Calculated properties

## La2IrPd3Sb4 [P-4m2, tetragonal]
DFT (r2SCAN) results
electrons per atom (filled shells, La 5d): 2.1
band centre from the Fermi level (filled shells, La 5d): -2.50 eV
electrons per atom (filled shells, La 4f): 0.2
band centre from the Fermi level (filled shells, La 4f): -1.77 eV
electrons per atom (filled shells, Ir 5d): 8.2
band centre from the Fermi level (filled shells, Ir 5d): -2.51 eV